First-principles data

K2AuBr5 (C2/m) by DFT-PBEsol → calculated energy band gap 0.8 eV
Cu3PSe4 (I-42m), Sn_P, 1 of 5 replaced by DFT-HSE06 (remark: doubtful: it includes the strain energy of another functional's geometry) → ΔE_sub -0.5 eV
Mg2CdZnTe4 (11-20) surface (R3m), 6.7 Å thick film by DFT-r2SCAN → ionization potential (IP) 5.7 eV
NbTi3O8 (C2/m) by DFT-r2SCAN → density of states within about 0.4 eV of the Fermi energy 0.489 states/eV per atom
Sn3Ge3Si2C4 (P1) by DFT-r2SCAN → volume 17 A^3/atom
Sr2RuRhGe2 (P-4m2), Rh_Ge×, 24-atom supercell by DFT-HSE06 → density of states within about 0.4 eV of the Fermi energy 0.350 states/eV per atom
LiLa2FeO6 (R-3), Cu substituting for Fe, 1 in 4 by DFT-PBEsol (remark: not the ground state) → calculated widest DOS gap near the Fermi level EF 0.724 eV, calculated energy gap between occupied and unoccupied states 0.724 eV
Ga4SnSb2Se (I-42m) by DFT-HSE06 (remark: doubtful) → calculated widest DOS gap near the Fermi level EF 0.558 eV, calculated energy gap between occupied and unoccupied states 0.558 eV
Ti3NbSi2 (Fmm2) by DFT-r2SCAN → calculated energy band gap 0.0 eV
TiNb2Al9 (Fmmm), Zn_Al (site 4 of 4), 1 of 27 replaced by r²SCAN+rVV10 → density of states within about 0.4 eV of the Fermi energy 0.295 states/eV per atom
Zr3Ge2SiN8 (Imm2), Vac_N× (next to 1 Ge and 3 Zr), 28-atom supercell by optB86b-vdW (remark: doubtful: the moment doesn't fit the electron count, so bands are partly filled on this k-mesh) → total spin moment ms of the cell 0.582 Bohr magnetons, largest local spin magnetic moment μ_spin 0.090 Bohr magnetons
Pt2CoRu5Al8 (I4/mmm) by DFT-r2SCAN → formation enthalpy -0.8 eV atom⁻¹
NbFeNiGa (I-4m2) by DFT-PBEsol → density of states within about 0.2 eV of the Fermi energy 0.535 states/eV per atom, mean magnitude of the group velocity on the Fermi surface 1.868 10⁵ m/s, GH 74.35 GPa, VRH-averaged elastic modulus E 200.1 GPa, single-crystal elastic constant C11 265.0 GPa, single-crystal elastic constant C12 203.5 GPa
In3Al2P4As (C2), (100) surface, 9.1 Å film by DFT-HSE06 → electron affinity (EA) 3.7 eV
In3Te (110) surface (P4/mmm), 8.3 Å thick film by DFT-r2SCAN (remark: doubtful) → density of states within about 0.2 eV of the Fermi energy 0.267 states/eV per atom
La2C2O (010) surface (C2/c), 4.3 Å thick film by DFT (LDA) → workfunction 2.0 eV